fluorine-terminated m-HfO2(001) with a bridging F density of 7.6 nm⁻², O atom (bonded to H and O, and to Hf of the surface; donating an H bond to F, donating an H bond to O; one of 2 alike) of intact adsorbed H2O2, coverage 0.95 per nm² by r2SCAN ΔSCF on r2SCAN+rVV10 geometries (remark: not checked against measurements; one of several forms of this termination; the surface is metastable, as it has a lower form; less sure, as electrons probably drifted into a level that the hole pulls down) → O 1s CLS vs. gaseous H2O2 (O site bonded to H and O) -0.52 eV, final-state (core-hole screening) contribution to ΔEB(O 1s), ref. O bonded to H and O in gaseous H2O2 -2.24 eV